Computed values

CsGeS3 (space group P-1) (on the lattice of CsSnS3) was studied in SCAN+rVV10, where its calculated bandgap equals 1.61 eV.
Bi8Te3 (space group R-3m) was studied in PBEsol, where its calculated bandgap equals 0.00 eV.
VIr5 (space group Cmmm) was studied in PBEsol, where its calculated bandgap equals 0.00 eV.
Within PBEsol, Mg2AsN3 (space group Cmce) is found to have a calculated bandgap of 1.80 eV.
Ru2Al3 (space group I4/mmm) (+1.5% uniaxial strain along [100], other dimensions held) was studied in HSE06, where its calculated bandgap equals 0.00 eV.
C18Br6 (space group Fdd2) (at 1.5 GPa) was studied in GW (G0W0@PBEsol), where its calculated bandgap equals 2.33 eV.
Within LDA, AsS2 (space group C2/m) is found to have a calculated bandgap of 0.73 eV.
Cd2Hg2SSe3 (space group P3m1) was studied in ωB97X, where its calculated bandgap equals 4.72 eV.